optB88-vdW run on monoclinic Sn3PtS5Te3 (Cm), In_Sn center (site 1 of 3), 1 in every 6 substituted (remark: doubtful: it includes the strain energy of another functional's geometry) finished: substitution energy = -0.16 eV
MACE-MPA-0 (machine-learned potential) run on tetragonal CoNiAgAl3 intermetallic (I4/mmm) finished: volume = 13.3 Å³ per atom